Computed values

- hexagonal AlB2N3 (P-6m2): PBE+D3(BJ) (remark: doubtful) lattice constant c 20.08 Å